DFT results

## Mg2PdAl (P63/mmc), (0001) surface, 12.9 Å film
r2SCAN+SOC results
work function Φ: 3.10 eV

## In4Bi (C2/m), (010) surface, 7.0 Å film
rMS-RPBEl results
remark: doubtful
work function Φ: 3.87 eV